Computed values

trigonal SnPb₅S₄Se₂ [P3̄m1, no. 164], +2.4% equibiaxial strain in (112̄0), other strain components zero by PBEsol => lowest optical-branch frequency at the BZ center (negative for an imaginary mode) -53.97 1/cm